We ran PBE+D3(BJ) on the (110) surface of zinc-blende GaP [F-43m] (3.9 Å film) and found that its E_vac − E_CBM is 3.8 eV. When it is measured, the electron affinity is 3.45 eV (single crystal, (110) face, cleaved surface, approximate preliminary value, photoemission).

We ran GGA-PBEsol on neutral F at an interstitial site (Fᵢ) in orthorhombic ordered Ge₀.₅Si₀.₅O₂ [C222₁] (24-atom host supercell) and found that its total spin magnetic moment of the cell is 1 μB and its largest local magnetic moment (spin contribution) is 0.456 μB.

When a wurtzite indium antimonide(112̄0) slab (slab thickness = 4.6 Å) is calculated with LDA, the calculated direct gap Eg,dir is 1.336 eV. Experiment gives bulk InSb (sphalerite, F-43m) a band gap of 0.18 eV (at Γ).

We ran GGA-PBEsol on a neutral S vacancy (next to 2 Hf and 1 Nb) in a sheet of HfNbS4 (under +1% of biaxial strain in its plane, 36-atom cell) and found that its work function Φ is 5.4 eV.

When an orthorhombic HfNiSi₂(100) slab [Pmn2₁] (slab thickness = 5.7 Å) is calculated with WC, the work function Φ is 4.1 eV.

When monoclinic ordered Mg₀.₆Zn₀.₄O [C2/m] is calculated with LDA, the volume is 9 A^3/atom.

We ran GGA-PBEsol on the (100) surface of rutile TiO2 [P42/mnm] (4.6 Å film) and found that its surface energy σ is 0.8 J/m^2. Experimentally, TiO2 (rutile, P42/mnm) has a mean surface energy of 2.2 J/m² (calorimetry).

When a tetragonal NiIn₂(101) slab [I4/mcm] (slab thickness = 4.2 Å) is calculated with GGA-PBEsol (remark: doubtful: it includes the strain energy of another functional's geometry), the surface energy σ is 1.1 J/m^2.

We ran GGA-PBEsol on a tetragonal In₂BP₂As(100) slab [I4̄m2] (slab thickness = 3.8 Å) and found that its ionisation energy is 4.3 eV.

When orthorhombic K₄Ag₂NbVS₈ [F222] is calculated with revPBE (remark: doubtful: it includes the strain energy of another functional's geometry), the formation energy per atom is -1.0 eV atom⁻¹.

When Ba on the K site (BaK) (next to 6 Cl) in rhombohedral ordered KCl₀.₇₅Br₀.₂₅ [R3̄m] (+1% biaxial strain in the (0001) plane (cubic {111}), 1 in 16 substituted) is calculated with GGA-PBEsol (remark: doubtful), the substitution energy E_sub is 0.8 eV.

When Hf substituting for Zr (site 2 of 3) in Zr3WMo2N6 [R3] (16.7% Hf) is calculated with GGA-PBEsol, the electronic DOS in a window of about ±0.4 eV centered on the Fermi energy is 0.260 states/eV per atom.

We ran GGA-PBE on Sn on the Ga site (SnGa) (site 2 of 2) in trigonal Ga₂AlP₃ [P3m1] (1/8 substitution) and found that its a is 3.934 Å, its c-axis length is 9.584 Å, its ⟨dNN⟩ (dopant site, 4-fold coordination) is 2.544 Å and its ΔV/V (per-atom volumes) is 2.625 %.

When a trigonal GaAl₂As₂Sb(112̄0) slab [P3m1] (slab thickness = 6.2 Å) is calculated with HSE, the E_vac − E_CBM is 4.8 eV.

We ran GGA-PBEsol on Mo on the Zr site (MoZr) in tetragonal Hf₂ZrCN₂ [I4/mmm] (1/5 substitution) and found that its electronic DOS in a window of about ±0.4 eV centered on the Fermi energy is 0.256 states/eV per atom.

We ran BLYP on an orthorhombic ZrPtSi₂(100) slab [Pmn2₁] (slab thickness = 4.1 Å) and found that its work function Φ is 4.1 eV.